Calculated properties

1. hexagonal BTO, -2% equibiaxial strain in (0001): GGA-PBE total energy per atom referenced to zero strain 10.75 meV atom⁻¹, half-trace of the in-plane stress tensor (compression negative) -6.415 GPa
2. orthorhombic PtNi₅ (Cmmm), uniaxial strain ε = -1% along [001]: MEAM (force field) total energy per atom referenced to zero strain 0.443 meV atom⁻¹, longitudinal stress in uniaxial tension (+) or compression (−) -1.232 GPa